{"compound": "O6Sc2SnZn", "space_group": "R3, No. 146", "system": "lattice fixed to that of ZnIn2SnO6", "method": "HSE", "calculated energy band gap [eV]": 4.65}
{"compound": "CaMn2NP", "space_group": "Cmcm", "method": "r²SCAN", "magnetic moment [Bohr magnetons per atom]": 1.09}
{"compound": "AsLaPdRhSb", "space_group": "P4/nmm, No. 129", "system": "ε_biax = -1.5% in the (001) plane", "method": "PET-OMat-S (machine-learned potential)", "atomic volume [Å3/atom]": 20.8}
{"compound": "MnAsS4", "space_group": "C2/m", "system": "spins up-up-down", "method": "r2SCAN+rVV10", "magnetic moment [Bohr magnetons per atom]": 0.13}
{"compound": "BiSe3Sn", "space_group": "R-3, No. 148", "method": "vdW-DF2", "calculated energy band gap [eV]": 0.00}
{"compound": "C13H16Ru", "space_group": "P2_12_12_1, No. 19", "system": "8 GPa", "method": "r²SCAN", "remark": "doubtful", "directionally averaged hole effective mass (harmonic mean) [m₀]": 5.095}
{"compound": "In2ZrC", "space_group": "P63/mmc", "method": "GGA-PBEsol", "remark": "without LO-TO splitting", "highest-frequency Γ mode without LO–TO splitting [cm-1]": 402}
{"compound": "BHf4N3", "space_group": "Pm-3m, No. 221", "method": "GGA-PBEsol", "Poisson's ratio (Voigt–Reuss–Hill average)": 0.219, "aggregate compressional wave velocity VP [km s⁻¹]": 6.098, "polycrystalline shear wave velocity [km s⁻¹]": 3.659, "Debye temperature from elastic constants [K]": 528.9}